{"formula": "wurtzite aluminum arsenide", "case": "uniaxial strain ε = -3.6% along [11-20]", "xc": "RPBE", "computed energy gap [eV]": 1.47, "observed": "unstrained AlAs (F-43m): band gap 2.16 eV (298 K)"}
{"formula": "ScTeCl", "case": "nanosheet", "xc": "HSEsol", "computed energy gap [eV]": 2.94}
{"formula": "bismuth scandate", "sg": "P4mm, #99", "case": "under 5 GPa pressure", "xc": "HSEsol", "computed energy gap [eV]": 2.19}
{"formula": "Sn2PbSSe2", "sg": "P-3m1, #164", "case": "(11-20) biaxial strain, ε = -2.4%", "xc": "TPSS", "computed energy gap [eV]": 0.00}